A15 Nb3Ga by r²SCAN -> DOS within ~0.4 eV of EF 1.186 states/eV per atom
Y3TaPt12 (No. 123) by r²SCAN -> DOS within ~0.4 eV of EF 0.449 states/eV per atom
Pt4SSe4Te3 (No. 1) by LDA -> DOS within ~0.4 eV of EF 0.358 states/eV per atom
Ba2YbBiO6 (No. 148), neutral O vacancy, 30-atom host supercell by r²SCAN (remark: doubtful) -> DOS within ~0.4 eV of EF 1.276 states/eV per atom
La6SiP2S3 (No. 12), neutral P-on-S antisite (site 1 of 2), 36-atom host supercell by HSE06 -> DOS within ~0.4 eV of EF 0.246 states/eV per atom
Pd5SnP (P4/mmm), Sb substituting for Sn, 1 in 4 by HSE06 -> DOS within ~0.4 eV of EF 0.342 states/eV per atom
Ba3SrMg4 (No. 123), neutral Mg vacancy (8-fold site), 32-atom host supercell by PBEsol -> DOS within ~0.4 eV of EF 1.000 states/eV per atom
La2Zn2In (No. 127) by HSE06 -> DOS within ~0.4 eV of EF 0.667 states/eV per atom
Ca2YAl9 (R-3m), neutral Al vacancy (site 1 of 3), 48-atom cell by HSE06 -> DOS within ~0.4 eV of EF 0.358 states/eV per atom
Ni2In3 (No. 164), Mn-on-In substitution (11-fold site), substitution level 1/18 by HSE06 (remark: doubtful: the average over energy may be far from the value at the Fermi level itself, and can even change the other way) -> DOS within ~0.4 eV of EF 0.280 states/eV per atom
PtSeTe (P3m1), neutral Pt interstitial, 45-atom cell by optB88-vdW -> DOS within ~0.4 eV of EF 0.383 states/eV per atom
Nb2Pd9In (No. 123), Cd-on-Pd substitution (site 4 of 4), substitution level 1/18 by OFR2 -> DOS within ~0.4 eV of EF 0.811 states/eV per atom
Co2Sb3 (No. 167), neutral N interstitial, 30-atom host supercell by N12 (remark: doubtful: the average over energy may be far from the value at the Fermi level itself, and can even change the other way) -> DOS within ~0.4 eV of EF 0.657 states/eV per atom
1T-ZrTe2 (No. 164), K-on-Zr substitution, substitution level 1/9 by LDA (VWN) -> DOS within ~0.4 eV of EF 0.396 states/eV per atom
SrMg4Y3 (No. 123), Cd-on-Mg substitution, substitution level 1/16 by r2SCAN+SOC -> DOS within ~0.4 eV of EF 0.910 states/eV per atom
Nb3Mo9S6As2Se16 (No. 157), near configuration by HSE06+D3(BJ) -> DOS within ~0.4 eV of EF 0.304 states/eV per atom